First-principles data

Y3SiN (space group #63), +0.5% (001) biaxial strain | r²SCAN | near-Fermi-level density of states (DOS, window half-width ≈ 0.2 eV) 0.812 states/eV per atom | E_strain 0.538 meV atom⁻¹ | mean in-plane stress σ_∥ (positive = tensile) 0.833 GPa